Computed values

* MgSn<sub>2</sub>F<sub>6</sub> in C2/c, No. 15: HSE06 hybrid DFT computed E<sub>g</sub>^dir 5.20 eV
* RbLuTiO4 in P21/m: DFT (PBE) computed E<sub>g</sub>^dir 2.24 eV